First-principles data

## Sn3Ge7 (I-4m2), neutral Sn vacancy (next to 4 Sn), 30-atom cell
r2SCAN meta-GGA results
DOS near EF (about ±0.4 eV): 0.117 states/eV per atom